Q: What does r2SCAN give for a sulfur–titanium defect pair (S_N–Ti_Al) in AlN (aluminum nitride) (most stable geometry for each charge state) (remark: not checked against measurements)?
A: The minimum eigenvalue of the elastic dipole tensor P(q = +1), electron chemical potential at the VBM (positive for a defect that expands the host) is 19.4 eV, the middle of the three eigenvalues of the elastic dipole P, charge state q = +1, Fermi level pinned at the VBM, P > 0 for expansion is 21.4 eV and the elastic dipole tensor, max. principal value (q = +1, EF at VBM, > 0 for expansion) is 21.8 eV.